Computed values

We ran PBEsol on a film with its surfaces parallel to the (100) planes of GaPd2Sb (approximately 7 Å thick, indexed in the ordered unit cell, with Bi on the outermost Sb sites) and found that its density of states within about 0.2 eV of the Fermi energy is 0.414 states/eV per atom.